Compound & Space group & Case & Theory & Remark & Result \\
\hline
D019 InTi3 & - & Ta replacing In (TaIn), 1 of 6 replaced & r²SCAN+SOC & - & substitution energy E_sub 1.1 eV \\
LaAl2Ge2 & - & (11-20) film, about 8 Å thick, with Y for the outermost La & r2SCAN & - & work function Φ 3.9 eV \\
MnNi3Sn8 & P422 & - & BEEF-vdW & - & magnetic moment 0.3 μB/atom \\
I2Zr & - & neutral Zr-site vacancy (VZr) in a sheet, 36-atom supercell, I-rich conditions & LDA & doubtful: it includes the strain energy of another functional's geometry & defect formation energy -2.5 eV \\